Computed values

Within r2SCAN+rVV10, trigonal La2YP3 (lanthanum yttrium phosphide) (space group P-3m1) is found to have a bulk elastic modulus of 82 GPa.
Within r2SCAN, tetragonal Pd8In2P (palladium indium phosphide) (space group P4/mmm) is found to have a V_zz at the In nucleus of -0.11 ×10²¹ V/m², a quadrupole asymmetry parameter for indium of 0.00, an In quadrupolar coupling magnitude of 1.96 MHz, a highest nuclear quadrupole resonance frequency of indium of 0.327 MHz, a V_zz at the P nucleus of -0.06 ×10²¹ V/m² and a quadrupole asymmetry parameter for phosphorus of 0.00.